Calculated properties

rev-vdW-DF2 run on reaction Ir(EtCp)(chd)* + O* → Ir(cyclo[CH2CHCHCHCHCH])(EtCp)* + OH* on Ir(211), chd: 1,3-cyclohexadiene (remark: this method puts whole depositions too far uphill) finished: ΔEr (each adsorbed species calculated separately) = -1.01 eV